First-principles data

r2SCAN gives a dilute Bi solute in Zr3Te (I-4) (remark: it replaces Te; with a chemical potential of -2.31 eV for the replaced atom) a solution energy relative to the elemental solute of -1.29 eV. r2SCAN+rVV10 gives a dilute Rh solute in rhombohedral graphite (C) (R-3m) (remark: it replaces C) a solution energy relative to the elemental solute of 5.06 eV, an enthalpy of dissolution per solute atom at saturation of 5.06 eV, a ΔV of 5.7 Å³ per solute atom and a binding energy E_b of the most strongly bound adjacent solute–vacancy pair of 6.13 eV. r2SCAN predicts that a dilute Ca solute in ZrSiSe (P4/nmm) (remark: it replaces Zr; with a chemical potential of -2.5 eV for the replaced atom) has a solution energy relative to the elemental solute of -1.53 eV. r2SCAN gives a dilute Al solute in CrB-type MnB (remark: it replaces Mn; with a chemical potential of -0.82 eV for the replaced atom) a solution energy relative to the elemental solute of 0.33 eV. r2SCAN gives a dilute La solute in BaRu2Ge2 (Fddd) (remark: it replaces Ba; with a chemical potential of -1.6 eV for the replaced atom) a solution energy relative to the elemental solute of -2.07 eV. r2SCAN gives dilute B substituting for Si in Co3NiSi8 (Pm-3m) (remark: with a chemical potential of -0.3 eV for the replaced atom) a solution energy relative to the elemental solute of 1.71 eV. r2SCAN gives a dilute Al solute in four-layer hexagonal BaRuO3 (remark: it replaces Ru; with a chemical potential of -1.73 eV for the replaced atom) a solution energy relative to the elemental solute of -6.82 eV. r2SCAN predicts that dilute B substituting for Si in TiNiSi-type MnCoSi (remark: with a chemical potential of -0.52 eV for the replaced atom) has a solution energy relative to the elemental solute of 0.31 eV. r2SCAN gives a dilute Si solute in HfPdSb (Pnma) (remark: it replaces Sb; with a chemical potential of -0.64 eV for the replaced atom) a solution energy relative to the elemental solute of -1.54 eV. r2SCAN gives a dilute Ni solute in SrRuO3 (Pnma) (remark: it replaces Ru; with a chemical potential of -1.27 eV for the replaced atom) a solution energy relative to the elemental solute of -1.85 eV. r2SCAN gives a dilute Mo solute in cubic Laves phase LaAl2 (Fd-3m) (remark: it replaces Al; with a chemical potential of -0.69 eV for the replaced atom) a solution energy relative to the elemental solute of 0.73 eV. r2SCAN predicts that a dilute Pd solute in tetragonal WSi2 (I4/mmm) (remark: it replaces W; with a chemical potential of -0.94 eV for the replaced atom) has a solution energy relative to the elemental solute of 1.14 eV. r2SCAN gives a dilute Si solute in gamma-Cu9Ga4 (remark: it replaces Cu; with a chemical potential of -0.11 eV for the replaced atom) a solution energy relative to the elemental solute of -0.13 eV. r2SCAN predicts that a dilute Al solute in Heusler MgNi2Sn (remark: it replaces Sn; with a chemical potential of -0.49 eV for the replaced atom) has a solution energy relative to the elemental solute of -1.09 eV. r2SCAN gives dilute B substituting for Si in LaFe9Si4 (I4/mcm) (remark: with a chemical potential of -0.76 eV for the replaced atom) a solution energy relative to the elemental solute of 1.01 eV. r2SCAN gives a dilute Sn solute in NbCoAs (Pnma) (remark: it replaces As; with a chemical potential of -1.25 eV for the replaced atom) a solution energy relative to the elemental solute of 0.55 eV. r2SCAN predicts that a dilute Te solute in CaZnGe (P6_3/mmc) (remark: it replaces Ge; with a chemical potential of -1.14 eV for the replaced atom) has a solution energy relative to the elemental solute of -0.96 eV. r2SCAN gives dilute B substituting for Ge in Ti3Ge (I-4) (remark: with a chemical potential of -2.01 eV for the replaced atom) a solution energy relative to the elemental solute of -1.05 eV. r2SCAN predicts that a dilute Co solute in Ti4ON3 (Pm-3m) (remark: it replaces Ti; with a chemical potential of -1.0 eV for the replaced atom) has a solution energy relative to the elemental solute of 2.15 eV. r2SCAN predicts that dilute O substituting for N in antiperovskite Ti3AlN (remark: with a chemical potential of -4.07 eV for the replaced atom) has a solution energy relative to the elemental solute of -5.43 eV. r2SCAN predicts that a dilute Cu solute in eta-W3Fe3N (remark: it replaces Fe; with a chemical potential of 0.0 eV for the replaced atom) has a solution energy relative to the elemental solute of 0.35 eV. r2SCAN gives a dilute Ta solute in CaGa4 (C2/m) (remark: it replaces Ga; with a chemical potential of -0.17 eV for the replaced atom) a solution energy relative to the elemental solute of 0.92 eV. r2SCAN gives a dilute Ta solute in Nb3Al2C (P4_132) (remark: it replaces Nb; with a chemical potential of -0.46 eV for the replaced atom) a solution energy relative to the elemental solute of -0.41 eV. r2SCAN predicts that a dilute Rh solute in Y5Ge3 (P63/mcm) (remark: it replaces Ge; with a chemical potential of -2.47 eV for the replaced atom) has a solution energy relative to the elemental solute of -1.36 eV.